DFT results

When a (100) slab of barium indium gallium germanide (BaInGa$_{2}$Ge) in C2, no. 5 (9.7 Å thick layer) is calculated with DFT (r2SCAN) (remark: doubtful), the density of states within about 0.2 eV of the Fermi level is 0.321 states/eV per atom.
We ran DFT (r2SCAN) on In$_{5}$As$_{3}$Sb$_{2}$ in C2/m, no. 12 and found that its density of states within about 0.2 eV of the Fermi level is 0.522 states/eV per atom.
We ran AM05 on a (001) slab of Zr-Au-Al compound ZrAuAl$_{2}$ in Cmcm, no. 63 (13.4 Å thick layer) and found that its density of states within about 0.2 eV of the Fermi level is 0.690 states/eV per atom.
When a (001) slab of Ti-W compound Ti$_{3}$W in Cmcm, no. 63 (8.8 Å thick layer) is calculated with WC, the density of states within about 0.2 eV of the Fermi level is 1.390 states/eV per atom.
We ran BEEF-vdW on a (110) slab of Mg-Zr-Ni compound MgZrNi$_{2}$ in Fm$\bar{3}$m, no. 225 (4.4 Å thick layer) and found that its density of states within about 0.2 eV of the Fermi level is 0.950 states/eV per atom.
We ran HSE12s on MgTiAu4 in P4/mmm and found that its density of states within about 0.2 eV of the Fermi level is 0.420 states/eV per atom.
We ran DFT (r2SCAN) on a (10$\bar{1}$0) slab of U-Re-Os-Al compound U$_{4}$ReOsAl$_{6}$ in P$\bar{3}$m1, no. 164 (13.6 Å thick layer) and found that its density of states within about 0.2 eV of the Fermi level is 0.930 states/eV per atom, its spin polarisation near the Fermi level is 12.65 % and its largest spin moment on one atom is 1.891 μB.
When a (110) slab of Ti-Pt-Cu-Al compound TiPtCuAl in F$\bar{4}$3m, no. 216 (4.3 Å thick layer) is calculated with DFT (r2SCAN), the density of states within about 0.2 eV of the Fermi level is 0.736 states/eV per atom.
When the (100) surface of NiCu2Al in I4/mmm (7.0 Å film) is calculated with DFT (PBEsol), the density of states within about 0.2 eV of the Fermi level is 0.445 states/eV per atom.
When the (100) surface of VCr2Mn in I4/mmm (4.0 Å film) is calculated with DFT (PBEsol), the density of states within about 0.2 eV of the Fermi level is 1.218 states/eV per atom.
When the Mo-Ni compound MoNi$_{2}$ in I4/mmm, no. 139 is calculated with DFT-LDA, the density of states within about 0.2 eV of the Fermi level is 1.018 states/eV per atom and the mean Fermi velocity is 3.238 10⁵ m/s.
We ran DFT (PBEsol) on the (110) surface of Cs2TcBr6 in Fm-3m (14.8 Å film) and found that its density of states within about 0.2 eV of the Fermi level is 1.448 states/eV per atom.
When the (001) surface of CaMgIn in Pnma (4.4 Å film) is calculated with DFT (r2SCAN), the density of states within about 0.2 eV of the Fermi level is 1.111 states/eV per atom.
We ran HSEsol+SOC on lanthanum tantalum silicide (LaTaSi$_{3}$) in P6$_{3}$/mmc, no. 194 and found that its density of states within about 0.2 eV of the Fermi level is 0.319 states/eV per atom.
We ran hybrid DFT (HSE06) on the (10-10) surface of TiNb2C in P63/mmc (10.6 Å film) and found that its density of states within about 0.2 eV of the Fermi level is 0.578 states/eV per atom.
We ran DFT-LDA on the (010) surface of HfZr2Rh3 in Immm (8.7 Å film) and found that its density of states within about 0.2 eV of the Fermi level is 0.815 states/eV per atom.
We ran DFT (r2SCAN) on a (10$\bar{1}$0) slab of Ti-Pd-Cu compound TiPd$_{7}$Cu$_{4}$ in P$\bar{3}$m1, no. 164 (7.4 Å thick layer) and found that its density of states within about 0.2 eV of the Fermi level is 0.503 states/eV per atom.
We ran HSEsol on the V-Sn compound VSn$_{2}$ in P6$_{4}$22, no. 181 and found that its density of states within about 0.2 eV of the Fermi level is 0.210 states/eV per atom, its spin polarisation near the Fermi level is -69.86 % and its largest spin moment on one atom is 1.362 μB.
We ran hybrid DFT (HSE06) on a (110) slab of Cu-Al compound Cu$_{2}$Al$_{5}$ in I4/mmm, no. 139 (9.9 Å thick layer) and found that its density of states within about 0.2 eV of the Fermi level is 0.322 states/eV per atom.
When NbWSi$_{2}$C$_{4}$(11$\bar{2}$0) in P3m1, no. 156 (4.7 Å thick layer) is calculated with DFT (PBEsol), the density of states within about 0.2 eV of the Fermi level is 0.263 states/eV per atom.
When a (10$\bar{1}$0)-oriented film of lanthanum gallium antimonide (La$_{6}$GaSb$_{2}$) (film thickness ~15 Å, plane indexed on the ordered lattice, Lu replacing the outermost La atoms) is calculated with DFT (r2SCAN), the density of states within about 0.2 eV of the Fermi level is 1.247 states/eV per atom.
When VW$_{2}$GeSi$_{5}$(110) in I4mm, no. 107 (9.0 Å thick layer) is calculated with hybrid DFT (HSE06), the density of states within about 0.2 eV of the Fermi level is 0.410 states/eV per atom.
We ran DFT (PBEsol) on the V-Rh compound VRh$_{3}$ in P6$_{3}$/mmc, no. 194 and found that its density of states within about 0.2 eV of the Fermi level is 0.621 states/eV per atom.
We ran DFT (r2SCAN) on cesium potassium osmium oxide (CsK$_{2}$OsO$_{4}$) in I$\bar{4}$m2, no. 119 and found that its density of states within about 0.2 eV of the Fermi level is 0.671 states/eV per atom, its spin polarisation near the Fermi level is 100 % and its largest spin moment on one atom is 0.467 μB.
When the AuPt₂Te₃(0001) surface in P3̄m1, #164 (15.3 Å film) is calculated with optB88-vdW, the density of states within about 0.2 eV of the Fermi level is 0.324 states/eV per atom.
When a (101)-oriented film of Y-Ru-Ag compound Y$_{5}$RuAg$_{4}$ (thickness ≈ 10 Å, indices referred to the ordered cell) is calculated with DFT (PBEsol), the density of states within about 0.2 eV of the Fermi level is 0.890 states/eV per atom.
We ran BEEF-vdW on ZrTi5 in P-62m and found that its density of states within about 0.2 eV of the Fermi level is 1.191 states/eV per atom.
When a (001) slab of Ba-Au-In compound Ba$_{8}$AuIn$_{2}$ in C2/m, no. 12 (7.6 Å thick layer) is calculated with hybrid DFT (HSE06), the density of states within about 0.2 eV of the Fermi level is 0.910 states/eV per atom.
We ran DFT (r2SCAN) on Sc$_{6}$GeSe$_{2}$S$_{3}$(010) in C2/m, no. 12 (11.2 Å thick layer) and found that its density of states within about 0.2 eV of the Fermi level is 0.518 states/eV per atom.
When the (110) surface of RuIr3 in P4/mmm (3.8 Å film) is calculated with DFT (r2SCAN), the density of states within about 0.2 eV of the Fermi level is 1.699 states/eV per atom.
When the Ta-W-Cr compound TaWCr$_{2}$ in Fm$\bar{3}$m, no. 225 is calculated with r2SCAN+rVV10, the density of states within about 0.2 eV of the Fermi level is 0.566 states/eV per atom and the mean Fermi velocity is 5.312 10⁵ m/s.
We ran OFR2 on the V-Cr compound VCr in Imma, no. 74 and found that its density of states within about 0.2 eV of the Fermi level is 0.799 states/eV per atom and its mean Fermi velocity is 4.000 10⁵ m/s.